Computed values

Crystal, System, Functional, Remark, "log10(r_net / s⁻¹) per site at 150 °C, competing reactions neglected", "log10(r_net / s⁻¹) per site at 250 °C, competing reactions neglected", "log10(r_net / s⁻¹) per site at 350 °C, competing reactions neglected"
amorphous SiO2 with 4.1 OH per nm², "reaction O-H* + RuO4 → O-RuO3(OH)* at a full inhibitor layer of HCOOH (bound by HCOOH + OH* → CHO2* + H2O; 4.1 per nm²), less one molecule per cell,, 1.45 nm² cell, gas at 10 Pa", transition-state theory on HSE06-D3(BJ)//r2SCAN+rVV10, "not checked against measurements; its electronic state is in doubt; one patch of a glass that a learned potential made; the product can fall back, so it assumes a further step that takes 1 s; the slab has a lower form; with estimated vibrations", -25.4, -22.9, -21.2